Calculated properties

crystal; space group; functional; formation energy from the elements [eV atom⁻¹]
TlCsI4; P2_1/c; r²SCAN+D3(BJ)-ATM; -1.1